{"formula": "AlSb", "sg": "F4̄3m, cubic", "case": "screw-oriented perfect dislocation, Burgers vector 1/2⟨110⟩, line along ⟨110⟩, core structure: glide set, reconstructed with a double period, dipole array with cores 21 Å apart", "xc": "r²SCAN", "remark": "not checked against measurements", "minimum aluminum-antimony bond length at the dislocation core [Å]": 2.62, "longest Al–Sb bond length in the core [Å]": 2.82, "Sb–Sb bond distance in the core [Å]": 3.00, "Al–Al bond distance in the core [Å]": 2.72}